Calculated properties

According to r2SCAN, BAs [F-43m] (under [210] uniaxial tensile stress) has a length of the most stretched B–As bond at 12.5% tensile strain of 2.204 angstrom, a length of the most stretched B–As bond at 15% tensile strain of 2.235 angstrom, a length of the most stretched B–As bond at 17.5% tensile strain of 2.267 angstrom, a length of the most stretched B–As bond at 20% tensile strain of 2.299 angstrom, a length of the most stretched B–As bond at 22.5% tensile strain of 2.332 angstrom and a length of the most stretched B–As bond at 25% tensile strain of 2.365 angstrom.